Simulation summary

With HISS, we obtain for CuFe3Sb4Te4 (Pm) (remark: not the ground state; doubtful) a ΔH_mix relative to CuSbTe (Pnma) and FeSbTe (Pnma) of -1.202 meV/atom.
Calculations on AgIrMo5Ti (Pmm2) with DFT (PBEsol) yield a near-Fermi-level density of states (DOS, window half-width ≈ 0.4 eV) of 0.992 states/eV per atom.